According to RPBE, Ti substituting for Si at the asymmetric 82° grain boundary (-1 3 -2)/(-1 0 1) in C54 TiSi2 (lowest arrangement found, 4.97 antisite atoms per nm², with a the shortest axis and c the longest) (remark: not checked against measurements; a lower structure may exist) has a total segregation energy divided by the number of antisite atoms (from substitutional sites in bulk TiSi2, negative if bound) of -1.22 eV.